{"compound": "BaMgCuSe3", "space_group": "Cmcm, no. 63", "system": "I atom occupying a Se lattice site (I_Se) (4-fold site), substitution level 1/18", "method": "MGGAC", "density of states within about 0.4 eV of the Fermi energy [states/eV per atom]": 0.672}
{"compound": "Zr2S3OI4", "space_group": "P1, no. 1", "method": "LDA", "remark": "doubtful", "reciprocal of the direction-averaged inverse hole effective mass [mₑ]": 2.632}
{"compound": "Ba4N4ClF", "space_group": "C2, no. 5", "method": "HSE06", "density of states within about 0.4 eV of the Fermi energy [states/eV per atom]": 0.180}
{"compound": "BaMnP(100) surface", "space_group": "P4/nmm, no. 129", "system": "7.5 Å thin film", "method": "r2SCAN", "magnetic moment [μ_B/atom]": 0.67}
{"compound": "ordered CsFe2Sb1.5P0.5", "space_group": "Amm2, no. 38", "method": "WC", "theoretical band-gap energy [eV]": 0.00}
{"compound": "Pd2AuIn2", "system": "(100) film, about 11 Å thick (on the ordered crystal's own axes)", "method": "TM", "density of states within about 0.2 eV of the Fermi energy [states/eV per atom]": 0.368}
{"compound": "ordered Si3.5Ge2.5C", "space_group": "C2, no. 5", "system": "Ga atom occupying a Si lattice site (Ga_Si) (site 2 of 4), doped with 14.3% gallium", "method": "HSE06", "remark": "doubtful: the cell may not be fully relaxed", "theoretical widest gap in the density of states around E_F [eV]": 0.710}
{"compound": "YS2", "space_group": "C2/m, no. 12", "method": "N12-SX", "theoretical widest gap in the density of states around E_F [eV]": 3.006, "theoretical E_LUMO − E_HOMO [eV]": 3.006}
{"compound": "BiSb2GaTe6", "space_group": "P1, no. 1", "system": "ultrathin sheet, 1 layer thick", "method": "rVV10", "mean nearest-neighbor separation [Å]": 2.881, "separation of the outermost nuclei along the surface normal [Å]": 7.879, "lattice constant a [Å]": 4.327, "lattice constant b [Å]": 7.479}
{"compound": "Ag4Al3", "space_group": "R3, no. 146", "system": "neutral Ag monovacancy (V_Ag) (site 2 of 2), Ag-rich case, periodic cell with 28 atoms", "method": "HSE06", "remark": "doubtful: it includes the strain energy of another functional's geometry", "E_form [eV]": 0.57}
{"compound": "Cu7GaAl4(001) surface", "space_group": "P-1, no. 2", "system": "12.6 Å thin film", "method": "r2SCAN", "surface formation energy [J/m²]": 1.14}
{"compound": "Mg3Y3Au2Ga", "space_group": "P-62m, no. 189", "method": "MACE-MPA-0 (machine-learned potential)", "B_0 [GPa]": 65}
{"compound": "CrFe4Rh", "space_group": "F-43m, no. 216", "system": "neutral Rh-on-Cr antisite defect (Rh_Cr), 24-atom supercell, elemental reference states", "method": "LDA", "remark": "doubtful: it includes the strain energy of another functional's geometry", "E_form [eV]": -0.18}
{"compound": "Cr2As(001) surface", "space_group": "P4/nmm, no. 129", "system": "6.2 Å thin film", "method": "LDA", "remark": "doubtful: it includes the strain energy of another functional's geometry", "surface formation energy [J/m²]": 1.37}
{"compound": "beta-Pu2O3", "experiment": "formation enthalpy -1715.4 kJ/mol (beta)", "method": "PBEsol", "E_form [eV per atom]": -3.14}
{"compound": "BaFe2Al9", "space_group": "P6/mmm", "system": "neutral B interstitial, 24-atom cell, from the pure elements", "method": "LDA", "remark": "doubtful: it includes the strain energy of another functional's geometry", "E_form [eV]": 0.85}
{"compound": "ZnGaBi", "space_group": "F-43m", "method": "PBEsol", "VRH shear modulus G [GPa]": 22.12, "aggregate Young's modulus Y (VRH) [GPa]": 58.37, "elastic modulus C11 [GPa]": 99.16, "elastic modulus C12 [GPa]": 31.19, "elastic modulus C44 [GPa]": 16.48, "ν_VRH": 0.319}
{"compound": "Al2Ga2N2PSb", "space_group": "Amm2", "method": "r2SCAN", "V/N [Å3/atom]": 16.6}
{"compound": "Li2BaAs2", "space_group": "I4/mmm", "system": "(100) surface, 13.5 Å film", "method": "HSE06", "valence band maximum below the vacuum level [eV]": 3.07}
{"compound": "Hf4ZrC2N3(100) surface", "space_group": "C2/m, no. 12", "system": "4.7 Å thin film", "method": "r2SCAN", "workfunction [eV]": 4.08}
{"compound": "Sc2Ir5B4", "space_group": "Fmmm", "method": "HSE06", "density of states within about 0.4 eV of the Fermi energy [states/eV per atom]": 0.226}
{"compound": "Cs4BeP2", "space_group": "R-3m, no. 166", "method": "r2SCAN", "reciprocal of the direction-averaged inverse hole effective mass [mₑ]": 1.304}
{"compound": "Li2ScMnSe4", "space_group": "P2/m, no. 10", "system": "Bi atom occupying a Se lattice site (Bi_Se) (next to 3 Li, 2 Mn and 1 Sc), substitution level 1/16", "method": "HSE06", "remark": "doubtful: it includes the strain energy of another functional's geometry", "substitutional energy [eV]": 1.95}
{"compound": "Ti2NbSn", "space_group": "P4_2/mmc, no. 131", "system": "Zr atom occupying a Nb lattice site (Zr_Nb), substitution level 1/8", "method": "SOGGA11", "remark": "doubtful: it includes the strain energy of another functional's geometry", "substitutional energy [eV]": -0.28}
{"compound": "Ta5Nb4Pd(101) surface", "space_group": "P4/mmm, no. 123", "system": "12.8 Å thin film", "method": "r2SCAN", "mean nearest-neighbor separation [Å]": 2.742, "film thickness (nucleus to nucleus) [Å]": 11.87, "minimum distance between any two atoms [Å]": 2.603}
{"compound": "AuInSn", "space_group": "P6_3mc, no. 186", "method": "TM", "density of states within about 0.4 eV of the Fermi energy [states/eV per atom]": 0.414}
{"compound": "Al2Se3(110) surface", "space_group": "Imm2, no. 44", "system": "14.5 Å thin film", "experiment": "bulk Al2Se3 (defect wurtzite, P63mc): band gap 3.1 eV (300 K)", "method": "GW (G₀W₀@r2SCAN)", "theoretical minimum direct energy gap [eV]": 3.903}
{"compound": "Ti4GeC2Bi(11-20) surface", "space_group": "P-6m2, no. 187", "system": "6.3 Å thin film", "method": "r2SCAN", "mean nearest-neighbor separation [Å]": 2.221, "film thickness (nucleus to nucleus) [Å]": 5.988, "minimum distance between any two atoms [Å]": 2.000}
{"compound": "Pt2PdSi4", "space_group": "R-3m, no. 166", "method": "r2SCAN", "lattice constant a [Å]": 3.854, "lattice parameter c [Å]": 25.98, "density [g/cm³]": 9.077, "mean nearest-neighbor separation [Å]": 2.483, "minimum distance between any two atoms [Å]": 2.402}
{"compound": "MgLa2Ni3Sb4", "space_group": "P-4m2", "system": "neutral Sb interstitial, 30-atom cell, from the pure elements", "method": "TM", "remark": "doubtful: it includes the strain energy of another functional's geometry", "E_form [eV]": 2.29}
{"compound": "BaRh2GeP", "system": "film, in (100) orientation,, thickness ~8 Å, Ru replacing the outermost Rh atoms", "method": "HSE06", "theoretical band-gap energy [eV]": 0.00}
{"compound": "AgAl(001) surface", "space_group": "Fd-3m, no. 227", "system": "6.0 Å thin film", "method": "HSE06", "remark": "doubtful", "density of states within about 0.2 eV of the Fermi energy [states/eV per atom]": 0.282}